[DFT (r2SCAN)] rhombohedral K2CdSnCl6 (R3, #146), at the lattice parameters of K2CdSnBr6 (remark: doubtful): effective mass of electrons = 0.50 m0